| compound | case | functional | remark | result |
|---|---|---|---|---|
| molecule of O2 occupying an interstice in an amorphous oxide of Ga and Zn in the atomic ratio 1:5 | at a site beside a void where it rests at charge 0 as a triplet O2 molecule, with O bonded to Zn at 2.29 Å, and O bonded to Zn at 2.44 Å | HISS | a learned potential made the glass; not checked against measurements, and a related check on crystals missed; one site in one model; includes a lasting rearrangement of the glass | defect correlation energy U_eff 0.24 eV |
| self-trapped holes (a peroxide at charge +2) in amorphous InGaZnO4 | on atoms within a few Å of an O site at the top of the valence band, originally bonded to Ga at 1.87 Å, Zn at 1.94 Å, Zn at 2.07 Å | r2SCAN | a learned potential made the glass; not checked against measurements, and a related check on crystals missed; a single hole may be bound too weakly; one site in one model; the holes would rather be in the valence band | defect correlation energy U_eff -0.14 eV |
| an O vacancy near the interface of HfO2/SiO2 on Si(110) | 1.0 Å into the amorphous SiO2 from interface 2, the first interface of SiO2 with HfO2, at a site bonded to 2 Hf + 1 Si | TASK | one site in one model; includes a wider rearrangement of the stack; the same calculation in HSE06 missed its lab check | defect effective U parameter centered on charge state +1 -0.97 eV |
| an interstitial O2 molecule in amorphous In-Ga oxide (In:Ga = 1:1) | mean over sites beside voids | HSE06 | a learned potential made the glass; not checked against measurements, and a related check on crystals missed | defect correlation energy U_eff 0.21 eV |
| O_i in a-In-Zn-O (In:Zn = 1:5) | peroxide dumbbell when relaxed at charge 0, O–Zn 2.05 Å and O–In 2.39 Å at one end, O–Zn 2.03/2.22 Å at the other | HSE06 | a learned potential made the glass; not checked against measurements, and a related check on crystals missed; a single hole may be bound too weakly; one site in one model | defect correlation energy U_eff -1.06 eV |
| O interstitial in 2:1:3 (In:Ga:Zn) amorphous In-Ga-Zn oxide | at a site where it rests at charge 0 as a peroxide ion, with O bonded to Zn at 1.95 Å, Zn at 1.97 Å, Zn at 2.43 Å, and O bonded to Zn at 1.95 Å, In at 2.22 Å | r2SCAN | a learned potential made the glass; not checked against measurements, and a related check on crystals missed; a single hole may be bound too weakly; one site in one model; a lower form of another sort isn't counted | defect correlation energy U_eff -0.68 eV |
| Si vacancy near the interface of HfO2/SiO2 on Si0.75Ge0.25(001) strained to Si | 1.7 Å into the Si0.75Ge0.25 from interface 1, the upper (001) face of Si0.75Ge0.25 against SiO2, at a site bonded to 1 Ge + 3 Si | r2SCAN | one site in one model; a nearby site is lower; a lower state of another sort isn't counted; includes a wider rearrangement of the stack; not converged with the cell's size; the same calculation in HSE06 missed its lab check | defect effective U parameter centered on charge state -1 0.52 eV |
| single oxygen vacancy near the interface between (100)-oriented orthorhombic Hf0.5Zr0.5O2 and the amorphous SiO2 beneath it | 0.3 Å into the orthorhombic Hf0.5Zr0.5O2 from interface 2, at a site bonded to 1 Hf + 1 Si + 1 Zr | HSE06 | one site in one model; this method missed its lab check | defect effective U parameter centered on charge state -1 0.35 eV |
| one N atom replacing one O atom in amorphous In-Ga-Zn oxide (In:Ga:Zn atomic ratio 3:1:2) | O site, originally CN = 3 with r(O–Zn) = 1.93, 1.94 Å and r(O–In) = 2.05 Å | HISS | a learned potential made the glass; not checked against measurements, and a related check on crystals missed; a single hole may be bound too weakly; one site in one model | defect correlation energy U_eff 1.14 eV |
| N_O in amorphous Ga-Zn oxide (Ga:Zn = 1:1) | O site, originally CN = 3 with r(O–Ga) = 1.84, 1.89 Å and r(O–Zn) = 1.91 Å | r2SCAN | a learned potential made the glass; not checked against measurements, and a related check on crystals missed; a single hole may be bound too weakly; one site in one model | defect correlation energy U_eff 0.71 eV |
| O vacancy near the Al2O3/4H-SiC(0001) interface | 5.4 Å from the Si-face 4H-SiC (0001) interface (interface 1) into the amorphous Al2O3, bonded to 3 Al | HSE06 | one site in one model; includes a wider rearrangement of the stack; a lower structure may be missing; this method missed its lab check | defect effective U parameter centered on charge state +1 -1.14 eV |
| a Si vacancy near the interface of Si4O5N2 on Si(001) | 8.9 Å into the Si from interface 2, at a site bonded to 4 Si | HSE06 | one site in one model; a nearby site is lower; a lower state of another sort isn't counted; a broken-symmetry spin state; this method missed its lab check | defect effective U parameter centered on charge state +1 0.14 eV; defect effective U parameter centered on charge state 0 0.64 eV |